DD-RSH-CAM run on Ga3AlP4 in P-43m, vanadium (V, which isn't a vacancy) on Al's site, an ordered alloy finished: distance between V and its nearest neighbor P in the 0 charge state = 2.40 angstrom, V displacement from the ideal lattice site, charge state 0 = 0.01 angstrom, distance between V and its nearest neighbor P in the -1 charge state = 2.43 angstrom, V displacement from the ideal lattice site, charge state -1 = 0.15 angstrom